With HSE06 ΔSCF on r2SCAN+rVV10 geometries, we obtain for a surface Hf atom (bonded to 6 O, and to N of the adsorbate; 1.2 Å below the adsorbate-free surface's top heavy atom) beside reacted SiMe3(NHSiMe3) (split into C3H9Si (on O) and C3H10NSi (on Hf)) on pristine (-111) facet of m-HfO2 (coverage = 0.76/nm2) (remark: its lab check passed, but had no case like this; its calibration, in a metal, may not carry over; other products may be lower; less sure for a transition metal in a compound) a binding energy Eb of the hafnium 4f7/2 level with respect to the vacuum level of the surface without adsorbates (calibrated to one measured line) of 21.21 eV.